DFT results

Crystal, Space group, Theory, Energy separation between the spin-up and spin-down valence band maxima [eV], Opposite-spin conduction band edge above the CBM [eV]
monoclinic K₃InNp₂S₆, #12, r2SCAN+rVV10, 2.14, 0.34
orthorhombic CsNiPuS₃, #63, r2SCAN+rVV10, 0.49, 1.27
triclinic V(C₄O₄)(OH)·3H₂O, #2, r2SCAN+U+rVV10, 0.41, 0.88
CoV3(PO4)6, P1, r2SCAN+U, 0.05, 0.01
RbSn2VBr8, P-1, r2SCAN+U+rVV10, 0.03, 1.30
rhombohedral BaMn(SeO₄)₂, #148, r2SCAN+U, 1.51, 0.23
MgMn5Ti(PO4)6, P1, r2SCAN+U, 0.37, 1.36
KYbP2O7, P21/c, r²SCAN, 0.45, 4.44
RbPuO3(SeO3), P1, r2SCAN+U, 0.09, 0.23
trigonal Sr₃EuN₂I₂, #156, r2SCAN+rVV10, 1.73, 0.32
HgNi5Br12, C2/m, r2SCAN+U+rVV10, 0.07, 0.12
Na2MgMnF6, P21/c, r2SCAN+U, 3.10, 0.46
monoclinic CsCrTiF₆, #5, r2SCAN+U, 5.08, 0.70
monoclinic KCeSiS₄, #11, r2SCAN+rVV10, 1.40, 0.77
monoclinic C₁₂H₈CuN₁₀, #14, r2SCAN+rVV10, 0.23, 1.06
orthorhombic CrMoO₄, #65, r2SCAN+U, 1.27, 1.23
monoclinic Li₃Y₂PuS₆, #12, r²SCAN, 1.35, 0.41
triclinic Ca₂Cr₂O₇, #2, r2SCAN+U, 2.14, 0.94
K2GdCl5, Pnma, r2SCAN+rVV10, 0.02, 1.16
cubic PuSb₄O₁₂, #204, r2SCAN+U, 0.00, 0.00
monoclinic In₃NpCl₆, #14, r2SCAN+U, 0.77, 0.07
rhombohedral MgCoMn₃O₈, #166, r2SCAN+U, 0.18, 0.55
trigonal CsKIrF₆, #149, r²SCAN, 0.29, 2.73
BaSr2F7, C2/m, r²SCAN, 0.15, 5.71
monoclinic Eu₂GeSe₄, #4, r2SCAN+rVV10, 1.81, 0.14
monoclinic Li₄Co₃Fe(PO₄)₄, #6, r2SCAN+U, 0.83, 0.07
Rb2KUCl6, C2/m, r2SCAN+U, 3.44, 0.08
NiSnF6·6H2O, R-3, r2SCAN+U+rVV10, 0.18, 0.01
monoclinic Na₂TaCl₆, #14, r2SCAN+rVV10, 3.12, 0.39
orthorhombic Rb₂LiPuI₅, #36, r2SCAN+U, 3.04, 0.77
orthorhombic Y₃GeO₇, #20, r²SCAN, 0.08, 4.34
tetragonal BaPr₂CuO₅, #127, r2SCAN+U, 0.68, 0.63